DFT results

intermetallic YAu5Al2 [Immm, orthorhombic] / DFT-r2SCAN / absorption of a small sphere in water (400 to 700 nm): 23 μm²/μm³ / absorption of a small sphere in water (700 to 1350 nm): 3.5 μm²/μm³
U2O2Te [I4/mmm, tetragonal] / DFT-r2SCAN / sizes of spin moments (with spin-orbit coupling, U): 2.13 μB / net spin moment (with spin-orbit coupling): 5.76 μB per formula unit